Calculated properties

| Formula | Case | Method | Remark | Zn 2p XPS binding energy shift vs. the mean over Zn atoms in the defect-free film [eV] |
|---|---|---|---|---|
| non-crystalline In–Ga–Zn oxide with [In]:[Ga]:[Zn] = 1:3:2 | Zn atom (with a share of the trapped electrons; neighbours O at 2.03, 2.10 and 2.16 Å; nearest metal Ga at 2.45 Å; 1.16 Å from the defect) at an O vacancy (charge 0; the missing O was bonded to 1 Ga and 3 Zn; nearest metals Zn at 1.2 Å, Ga at 1.4 Å, Zn at 3.0 Å, Zn at 3.2 Å and Ga at 3.2 Å) | LAK ΔSCF on r2SCAN geometries | not checked against measurements; a learned potential made the glass; includes a lasting rearrangement of the glass | 0.20 |